BiInSb$_2$Te$_6$ [Cm], two-dimensional structure, 1 layer by PBE+D3(BJ) (remark: doubtful) -> electron affinity 4.59 eV
Zr$_4$Al$_2$CO [P-3m1] by PBEsol -> a 3.247 Å, c lattice constant 14.38 Å
BaPbNb$_2$O$_6$ [P4/mmm] by vdW-DF2 -> DOS within ~0.4 eV of E$_F$ 0.290 states/eV per atom
(11-20) ZrMoN$_2$ surface [P-6m2], 8.9 Å film by PBE -> vacuum work function 3.74 eV
(0001) NbW$_4$ surface [R-3m], 9.3 Å film by PBE -> theoretical energy band gap 0.00 eV
(110) RuRhAl$_2$ surface [P4/mmm], 4.2 Å film by PBEsol -> DOS within ~0.2 eV of E$_F$ 1.015 states/eV per atom
ZrTi$_3$N$_4$ [P4/mmm] by PBE -> DOS within ~0.2 eV of E$_F$ 0.406 states/eV per atom
InGa$_3$C$_3$ [P-6m2] by PBEsol -> compression modulus 130 GPa
luzonite-type InGa$_3$N$_4$ by SevenNet-l3i5+D3(BJ) (machine-learned potential) -> atomic volume 12.5 Å³/atom
(11-20) 2H-ZnS surface, 5.8 Å film by r2SCAN -> electron affinity 3.17 eV; vs lab value: ZnS (phase not stated): electron affinity = 3.8 eV
PtCuAl$_3$ [P3m1], neutral point defect Cu$_\text{Pt}$, 30-atom cell, from the pure elements by revPBE (remark: doubtful: it includes the strain energy of another functional's geometry) -> ΔE$_f$ 2.05 eV
TaTi$_3$Si$_3$Ge [Pmm2], point defect In$_\text{Ge}$, 1 in 4 by r2SCAN+rVV10 -> DOS within ~0.4 eV of E$_F$ 0.536 states/eV per atom